First-principles data

| Crystal | Space group | Case | Functional | Result |
|---|---|---|---|---|
| Ag2MoBr6 (silver molybdenum bromide) | R-3 | - | r²SCAN+rVV10 | average volume per atom 27 A^3/atom |
| ordered Hf0.5Zr0.5O2 | I41md | bismuth on the hafnium site, site fraction 1/4 | DFT-PBEsol | cell spin magnetic moment 1 Bohr magnetons; maximum site-projected spin moment 0.143 Bohr magnetons |
| ordered RbI0.25Cl1.75 | Amm2 | - | DFT-HSE06 | calculated E_gap 3.2 eV |
| Ta3Nb4N7 (tantalum niobium nitride) | I4/mmm | - | DFT-PBEsol | average DOS within approximately ±0.4 eV of the Fermi level 0.439 states/eV per atom |